Calculated properties

solid Cr(C11H12O)(CO)3 (C11H12O has SMILES C=C(C)C1Cc2ccccc2O1), molecular crystal, space group P43212, 8 formula units per primitive cell | rev-vdW-DF2 | mean Cr-C bond length 2.097 Å | shortest intermolecular O-H contact 2.25 Å | shortest intermolecular C-H contact 2.74 Å | shortest intermolecular C-C contact 3.37 Å | shortest intermolecular Cr-C contact 4.24 Å